Simulation summary

PET-OMat-S (machine-learned potential) gives the Mn-Ru compound MnRu$_3$ in No. 59 ((001) in-plane biaxial strain of +2.4%) an E$_{strain}$ of 22.01 meV/atom and a mean biaxial stress (tension positive) of 10.46 GPa.
r2SCAN meta-GGA predicts that potassium niobate (KNbO$_3$) in No. 99 ((110) in-plane biaxial strain of -1%) has an E$_{strain}$ of 2.330 meV/atom and a mean biaxial stress (tension positive) of -2.624 GPa.
SevenNet-0 (machine-learned potential) gives the Cu-Al compound Cu$_2$Al$_5$ in No. 139 ((100) in-plane biaxial strain of -2.25%) an E$_{strain}$ of 3.398 meV/atom and a mean biaxial stress (tension positive) of -1.622 GPa.
PET-OMat-S (machine-learned potential) predicts that the Ir-Ni-Cu compound IrNiCu$_2$ in No. 12 ((100) in-plane biaxial strain of +2%) has an E$_{strain}$ of 11.39 meV/atom and a mean biaxial stress (tension positive) of 7.131 GPa.
MACE-MPA-0 (machine-learned potential) gives zinc telluride (ZnTe) in No. 181 (-3% biaxial strain parallel to (10$\bar{1}$0), zero out-of-plane strain) an E$_{strain}$ of 20.63 meV/atom and a mean biaxial stress (tension positive) of -4.437 GPa.
DFT (PBEsol) gives SiGe$_4$C$_3$ in No. 121 ((100) in-plane biaxial strain of +3%) an E$_{strain}$ of 19.97 meV/atom and a mean biaxial stress (tension positive) of 7.390 GPa.
SevenNet-0 (machine-learned potential) predicts that Nb12WO33 in C2 (+0.5% biaxial strain in the (100) plane) has an E$_{strain}$ of 0.448 meV/atom and a mean biaxial stress (tension positive) of 0.996 GPa.
MEAM (force field) gives the Ti-Ni-Al compound Ti$_6$NiAl in No. 200 ((001) in-plane biaxial strain of -1%) an E$_{strain}$ of 3.062 meV/atom and a mean biaxial stress (tension positive) of -3.076 GPa.
SevenNet-0 (machine-learned potential) gives the Ta-Ru compound Ta$_5$Ru in No. 65 (+3% shear, axes [010] and [100]) an E$_{strain}$ of 1.137 meV/atom and a shear stress τ of 0.705 GPa.
mBEEF gives ZrNbSi2Bi2 in P4mm (+1.2% uniaxial strain along [001]) an E$_{strain}$ of 1.099 meV/atom and a σ (uniaxial, tension positive) of 1.620 GPa.
DFT (PBEsol) predicts that a nanosheet of tin molybdenum sulfide (SnMoS$_4$) (under an in-plane biaxial strain of +0.8%) has an E$_{strain}$ of 0.880 meV/atom and an average in-plane stress (tensile positive) of 0.609 N/m.
DFT (PBEsol) gives Hg$_2$Cd$_4$S$_3$Se$_3$ in No. 156 ((0001) in-plane biaxial strain of -0.8%) an E$_{strain}$ of 1.123 meV/atom and a mean biaxial stress (tension positive) of -0.736 GPa.
r2SCAN meta-GGA predicts that Cd$_3$Zn$_5$S$_6$Te$_2$ in No. 156 ((0001) in-plane biaxial strain of -0.8%) has an E$_{strain}$ of 1.080 meV/atom and a mean biaxial stress (tension positive) of -0.917 GPa.
r2SCAN+D3(BJ)-ATM gives niobium diphosphide (NbP$_2$) in No. 12 ((001) in-plane biaxial strain of +3%) an E$_{strain}$ of 25.21 meV/atom and a mean biaxial stress (tension positive) of 8.091 GPa.
PET-MAD-S 1.6 (machine-learned potential) predicts that dimanganese boride (Mn$_2$B) in No. 70 (+3.6% shear, axes [001] and [100]) has an E$_{strain}$ of 6.008 meV/atom and a shear stress τ of 6.271 GPa.
r2SCAN+D3(BJ) predicts that 3C-aluminum nitride (+1.5% shear, axes [110] and [001]) has an E$_{strain}$ of 1.370 meV/atom and a shear stress τ of 2.961 GPa.